Computed values

monoclinic Sr2Fe2As3P in #6
functional: DFT (r2SCAN)
crystallographic density D_x: 5.21 g/cm³
formation energy ΔE_cp relative to the most competing phases: 33 meV per atom
cohesive energy per atom: 3.90 eV/atom
total density of states (TDOS) at E_F: 0.02 per eV per atom

LaInTe2 in I41/amd
functional: rev-vdW-DF2
crystallographic density D_x: 5.92 g/cm³
formation energy ΔE_cp relative to the most competing phases: 113 meV per atom